Simulation summary

With optB88-vdW//r²SCAN+rVV10, we obtain for the reaction [C5H7O2]* + WCl5 → Cl* + [C5H7O2]WCl4* at a full inhibitor layer of acetylacetone (enol) (bound by Hacac + OH* → C5H7O2* + H2O; 3.6 per nm²), less one molecule per cell, on amorphous Al2O3 with 7.2 OH per nm² (1.11 nm² cell) (remark: not checked against measurements; a surface atom is drawn up, over an unknown barrier; includes a rearrangement of the surface; one patch of a glass that a learned potential made; the slab has a lower form) a reaction energy from the separated reactants to the adsorbed products of -1.47 eV.